First-principles data

At the r²SCAN level, Pd2Sb (space group Pnma) shows a magnetic moment of 0.00 μB/atom.

At the r²SCAN level, KSrTe4 (space group P4/nbm, no. 125) shows a magnetic moment of 0.00 μB/atom.

At the r2SCAN+rVV10 level, LiMnP (space group Pnma, no. 62) shows a volumetric mass density of 3.65 g/cm^3, a decomposition energy (negative if stable) of 126 meV per atom and a cohesive energy of 3.51 eV per atom. In experiments on LiMnP (LiMnP type, P4/nmm), the density is 3.05 g/cm³ (measured density).

According to r2SCAN+rVV10, Na2B3O (space group Cmcm, no. 63) has a magnetic moment of 0.00 μB/atom.